Computed values

## Ni$_2$Pd$_3$Te$_5$Se$_5$ (space group Pca2$_1$)
r²SCAN+rVV10 results
D$_{calc}$: 7.73 g/cm³
signed distance to the hull of all other phases (positive above): 71 meV/atom
E$_{coh}$: 3.55 eV atom⁻¹
total density of states (TDOS) at E$_F$: 0.50 per eV per atom

## NaCuHfSe$_3$ (100) surface (space group Pnma)
r²SCAN results
E$_{surf}$: 0.26 J m⁻²

## NaAg$_2$AlF$_6$ (space group P2$_1$/c)
HSE06 results
calculated direct band gap: 4.47 eV
calculated band-gap energy (incl. SOC): 4.32 eV

## Cd5O2(PO4)2 (space group P21/c), (10-2) surface
r²SCAN+rVV10 results
E$_{surf}$: 1.12 J m⁻²

## Fe$_{17}$V$_2$O$_4$(PO$_4$)$_{11}$ (space group P1)
r²SCAN+U results
calculated band gap: 1.09 eV

## NaV$_4$S$_8$ (space group Cm)
r²SCAN results
remark: the magnetic order is undecided
maximum on-site magnetic moment: 1.33 Bohr magnetons
saturation magnetization: 0.22 T
spin polarization ratio at the Fermi energy (absolute value): 100 %

## LaRu$_3$B$_2$ (space group P6/mmm)
r²SCAN results
magnetization M: 0.00 μB/atom

## LiLuTe$_5$ (space group Cmcm)
a learned potential, on a structure that the potential relaxed and DFT didn't results
MLIP-relaxed volume (no DFT relaxation): 33.54 Å³ per atom
MLIP formation energy (MLIP-relaxed structure, no DFT relaxation): -0.762 eV atom⁻¹
MLIP energy above competing phases (MLIP-relaxed structure, no DFT relaxation): 90 meV/atom

## CsBiTe$_2$ (10$\bar{1}$4) surface (space group R$\bar{3}$m)
r²SCAN+rVV10 results
E$_{surf}$: 0.26 J m⁻²

## Pt3Cu4Be16Ge (space group I-42m)
r²SCAN results
bulk elastic modulus: 162 GPa

## K$_3$Y$_{15}$Sn$_4$Se$_{14}$ (space group P$\bar{1}$)
r²SCAN results
magnetization M: 0.00 μB/atom

## NaGdI$_4$ (space group P2/c)
PBEsol, at the ground state's structure results
estimated depth of the Ce³⁺ 5d level below the conduction band edge: 0.91 eV